Calculated properties

O2 on a fluorinated bixbyite Y2O3(111) slab with 9.3 surface F per nm², coverage 0.52 per nm², intact by r²SCAN+rVV10 (remark: one of several forms of this termination) → shortest adsorbate–surface O–Y distance 2.78 Å, largest change in oxygen-oxygen bond length on adsorption 0.000 Å
Ge (Fd-3m) doped with 0.781 at.% substitutional Mg (3.4×10²⁰ cm⁻³), periodic array of neutral dopants, at the undoped r2SCAN lattice, conduction band edge taken at L by DFT (r2SCAN) (remark: not checked against measurements) → difference in Fermi level depth in the valence band (with SOC minus without, undoped host, rigid bands, equal hole count) 0.091 eV
a 4-layer stack of H-MoTe2 in AbA BcB AbA BaB stacking, sites lettered from the bottom, anions in capitals by optB86b-vdW (remark: not checked against measurements; sensitive to the choice of valence shells) → areal binding energy per interlayer interface 25.30 meV Å⁻²
hydroxylated monoclinic HfO2(001), with 7.6 bridging OH per nm², then modified (OH replaced by F: 5.7 per nm²), recoil ejection of Hf from the surface, kick along the outward normal to the Hf atom, which has 4 Hf-O and 2 Hf-F bonds to the surface and lies 1.16 Å below the highest atom, 1.06 nm² cell at 0 K by r²SCAN molecular dynamics (remark: not checked against measurements; may be off, as the trajectory didn't conserve energy well) → estimated final outward KE of escaped HfF2O following a recoil of 21.52 eV 3.46 eV